DFT results

At the r²SCAN level, WSe2-based alloy (WS2 fraction: 30%, dopant: Ta, doping level: 10^19.7/cm³, growth temp.: 950 °C, anion share: 0.7) shows a log10 of the holes per cm³ of 19.51 and a supersaturation of -0.654 eV.

According to r²SCAN, gallium-doped germanium grown at 900 °C with a dopant concentration of 10^19 cm⁻³ has a log10 of the holes per cm³ of 19.01 and a supersaturation of -1.04 eV.